Simulation summary

r2SCAN meta-GGA gives tetragonal SrCa$_2$AlO (P4/mmm) a magnitude of e²qQ/h at the Ca site of 4.04 MHz, a highest zero-field quadrupole resonance frequency of the Ca nuclei of 0.862 MHz, a V$_{zz}$ at the Al nucleus of -1.35 ×10²¹ V/m², a (V$_{xx}$ − V$_{yy}$)/V$_{zz}$ at the Al site of 0.00, a magnitude of e²qQ/h at the Al site of 4.80 MHz and a highest zero-field quadrupole resonance frequency of the Al nuclei of 1.44 MHz.